Calculations on MgAuIn (F-43m) with SOGGA yield an elastic-constant Debye temperature T_D of 193.7 K.

Calculations on tetragonal HfZr2Rh (#123) with PBEsol yield an elastic-constant Debye temperature T_D of 277.6 K.